Computed values

| crystal | case | theory | remark | charge state stable throughout the band gap of amorphous InGaZnO₄ [e] |
|---|---|---|---|---|
| W_Ga-F complex near the a-HfO₂/a-InGaZnO₄ interface | 6.1 Å into the a-InGaZnO₄ from interface 1 | HISS | one site in one model; shallow levels aren't counted; includes a wider rearrangement of the stack | 2 |
| Fe substituting for Ga near the a-SiO₂/a-InGaZnO₄ interface | 2.6 Å into the a-InGaZnO₄ from interface 1 | TASK | one site in one model; shallow levels aren't counted | 0.00 |
| Ga substituting for Al near the a-Al₂O₃/a-InGaZnO₄ interface | d = 2.0 Å from interface 2 into a-Al₂O₃, local coordination 4 × O | HISS | one site in one model; shallow levels aren't counted | 0.00 |